{"formula": "GeMo4Si2V", "sg": "C2/c, no. 15", "case": "Zn incorporated on the Ge sublattice, site fraction 1/4", "xc": "PBEsol", "DOS near E_F (about ±0.4 eV) [states/eV per atom]": 0.612}
{"formula": "La2CoSi (lanthanum cobalt silicide)", "sg": "R3m, no. 160", "case": "neutral native Si interstitial, 28-site supercell", "xc": "HSE03", "DOS near E_F (about ±0.4 eV) [states/eV per atom]": 0.852}
{"formula": "Cu2CdSnSe2Te2", "sg": "Fmm2", "xc": "r2SCAN", "DOS near E_F (about ±0.4 eV) [states/eV per atom]": 0.122}
{"formula": "ScNiP (scandium nickel phosphide)", "sg": "Pnma, no. 62", "xc": "AM05", "DOS near E_F (about ±0.4 eV) [states/eV per atom]": 0.287}
{"formula": "Zr2Rh3Si (zirconium rhodium silicide)", "sg": "R-3m, no. 166", "xc": "PBEsol", "DOS near E_F (about ±0.4 eV) [states/eV per atom]": 0.705}
{"formula": "intermetallic TiNbZn2", "sg": "P4/mmm, no. 123", "xc": "LDA", "DOS near E_F (about ±0.4 eV) [states/eV per atom]": 0.748}
{"formula": "HfSe6Te2Zr3", "sg": "P3m1, no. 156", "xc": "r2SCAN+D3(BJ)", "DOS near E_F (about ±0.4 eV) [states/eV per atom]": 0.164}
{"formula": "Sc3Si5 (scandium silicide)", "sg": "P1, no. 1", "xc": "SCAN+rVV10", "DOS near E_F (about ±0.4 eV) [states/eV per atom]": 0.296}
{"formula": "intermetallic Sc2Ni3Cu3", "sg": "R32, no. 155", "xc": "PBEsol", "DOS near E_F (about ±0.4 eV) [states/eV per atom]": 0.560}
{"formula": "Ti5VC3", "sg": "Cmmm", "case": "neutral V vacancy, 36-atom cell", "xc": "HSE06", "DOS near E_F (about ±0.4 eV) [states/eV per atom]": 0.478}
{"formula": "LaRh2GaGe (lanthanum rhodium gallium germanide)", "sg": "I4mm, no. 107", "case": "neutral La-site vacancy, 25-site supercell", "xc": "HSE06", "DOS near E_F (about ±0.4 eV) [states/eV per atom]": 0.360}
{"formula": "As5In7Sb2", "sg": "Immm, no. 71", "case": "neutral Sb-site vacancy, 28-site supercell", "xc": "LDA", "DOS near E_F (about ±0.4 eV) [states/eV per atom]": 0.457}
{"formula": "Cs2NaVI6 (cesium sodium vanadium iodide)", "sg": "P-3m1, no. 164", "case": "neutral native Cs interstitial, 30-site supercell", "xc": "PBEsol", "DOS near E_F (about ±0.4 eV) [states/eV per atom]": 0.381, "DOS spin polarization near E_F [%]": 99.91, "total magnetic moment per cell [μB]": 7, "maximum local spin moment [μB]": 2.226}
{"formula": "intermetallic Ca3Ni6Cu2Al", "sg": "C2/m, no. 12", "case": "neutral Cu-site vacancy, 36-site supercell", "xc": "HSE12", "DOS near E_F (about ±0.4 eV) [states/eV per atom]": 0.298}
{"formula": "intermetallic CoPt2Al4", "sg": "R-3m, no. 166", "case": "neutral Al-on-Pt antisite defect, 28-site supercell", "xc": "rVV10", "DOS near E_F (about ±0.4 eV) [states/eV per atom]": 0.358}
{"formula": "intermetallic Nb2V3Al", "sg": "P63/mmc, no. 194", "case": "Ti incorporated on the Nb sublattice, site fraction 1/12", "xc": "r2SCAN+rVV10", "DOS near E_F (about ±0.4 eV) [states/eV per atom]": 1.052}
{"formula": "Cu3S4Sb", "sg": "P-43m, no. 215", "xc": "r2SCAN", "DOS near E_F (about ±0.4 eV) [states/eV per atom]": 0.306}
{"formula": "AlC2GeNb4", "sg": "P-6m2, no. 187", "case": "Bi incorporated on the Ge sublattice, x_Bi = 11.1%", "xc": "r2SCAN+D3(BJ)-ATM", "DOS near E_F (about ±0.4 eV) [states/eV per atom]": 0.399}
{"formula": "TaCr2", "sg": "Fd-3m", "case": "Mn substituting for Ta, 1 in 8", "xc": "PBEsol", "DOS near E_F (about ±0.4 eV) [states/eV per atom]": 0.957, "DOS spin polarization near E_F [%]": 5.91, "total magnetic moment per cell [μB]": 4.037, "maximum local spin moment [μB]": 2.927}
{"formula": "HfTa3C4", "sg": "Cmmm", "case": "neutral Ta vacancy (site 2 of 2), 32-atom cell", "xc": "PBEsol", "DOS near E_F (about ±0.4 eV) [states/eV per atom]": 0.251}
{"formula": "SrPd3CuB", "sg": "P6/mmm", "xc": "HSE12s", "DOS near E_F (about ±0.4 eV) [states/eV per atom]": 0.248}
{"formula": "TiAu4", "sg": "C2/m", "xc": "vdW-DF-cx", "DOS near E_F (about ±0.4 eV) [states/eV per atom]": 0.743}
{"formula": "intermetallic AgAl5", "sg": "P4/mmm, no. 123", "xc": "LDA", "DOS near E_F (about ±0.4 eV) [states/eV per atom]": 0.373}
{"formula": "Ti4PdS8 (titanium palladium sulfide)", "sg": "C2/m, no. 12", "case": "Br incorporated on the S sublattice (site 1 of 3), site fraction 1/16", "xc": "r2SCAN", "DOS near E_F (about ±0.4 eV) [states/eV per atom]": 0.415}